compound; space group; case; method; result
tetragonal Sn6Pd; P4/mmm; -; r2SCAN; formation energy per atom 0.04 eV/atom
cubic CuCo4Se8; F-43m; +2.4% [001] uniaxial strain; PET-OMat-S (machine-learned potential); "energy difference ΔE with respect to the unstrained lattice 1.685 meV per atom; uniaxial stress (tension positive) 1.285 GPa"
LiYbAu2P2; P-3m1; -; r2SCAN; "G_H 21.77 GPa; isotropic Young's modulus in the Voigt–Reuss–Hill (VRH) scheme 58.49 GPa; c11 173.1 GPa; c12 104.4 GPa; c13 28.71 GPa; c33 47.65 GPa"
triclinic V2Ca2O6F; P1; -; r2SCAN; calculated E_g sampled on the k-grid (possibly larger than the full-zone gap, set to 0 when less than 0.1 eV) 0.36 eV
palmierite-type Nb2Ba3O8; -; -; HSE06; m_e* 0.43 m_e
orthorhombic Ga6P4SbAs; C222; -; PBEsol+D3(BJ); m_e* 0.09 m_e
trigonal CrAgRb2I6; P-3m1; -; PBEsol; magnetic moment per atom 0.30 μB/atom
orthorhombic SnZn2GeN4; Pmn21; biaxial ε_∥ = +2.25%, (010) plane; PBEsol; "hole effective mass m_h* harmonically averaged over directions 0.241 m_e; energy difference ΔE with respect to the unstrained lattice 11.79 meV per atom; avg. in-plane stress (+ = tension) 6.809 GPa"
In2AlN3; I4/mmm; -; r²SCAN-L; average volume per atom 11.5 Å3/atom
tetragonal InSe; I4/mmm; -; LDA; average volume per atom 23.5 Å3/atom
Ni4AuIn; C2/m; at 5 GPa; r2SCAN; DOS within ~0.2 eV of E_F 1.131 states/eV per atom
LuFeSi; Pnma; -; PET-OMat-S (machine-learned potential); average volume per atom 15.8 Å3/atom
MnPt2Sb; I4/mmm; on the lattice of MnRh2Sb; PBEsol+DMFT; "long-time d-shell moment in the paramagnet (maximum over sites) 3.594 μ_B; largest unscreened (instantaneous) d-shell local moment 3.727 μ_B"
orthorhombic HfSnMgO4; Imma; -; HSE06; calculated energy gap 2.39 eV
tetragonal CoGdGe3; I4mm; -; r2SCAN; average volume per atom 17.6 Å3/atom
FeIn; P6/mmm; spins parallel; PBEsol; "lattice constant a 5.203 Å; lattice parameter c 4.465 Å; calculated density 8.122 g cm⁻³; mean nearest-neighbour distance 2.631 Å"